HSE06 hybrid DFT predicts that the (Cl_O–Ca_Al) defect complex in sapphire (alumina) (charge +2, spin 1, about C1 symmetry, nucleus: Cl with 3 Al at 2.14 to 2.25 Å and 1 Ca at 2.50 Å, part of the defect, 6.03 Å from the atom with the most spin) has a ³⁵Cl nuclear quadrupole coupling constant e²qQ/h of -13.4 MHz, a η of 0.86, a net spin within the atom's Voronoi cell of 0.008 electrons and an integrated p spin density inside the atomic PAW sphere of 0.007 electrons.
HSE06 hybrid DFT gives Cl on C's site next to Ti on Si's site in 4H-SiC [P63mc] (4H polytype, charge +2, spin 1/2, on the quasi-cubic site of C and the quasi-cubic site of Si, about Cs symmetry, nucleus: Cl with 3 Si at 2.28 to 2.31 Å and 1 Ti at 2.42 Å, part of the defect, 2.42 Å from the atom with the most spin) a ³⁵Cl nuclear quadrupole coupling constant e²qQ/h of 7.10 MHz, a η of 0.31, a net spin within the atom's Voronoi cell of 0.027 electrons, a Ns↑ − Ns↓ in the atom's PAW sphere of -0.001 electrons, an integrated p spin density inside the atomic PAW sphere of -0.007 electrons and a d-orbital spin population in the atom's PAW sphere of 0.010 electrons.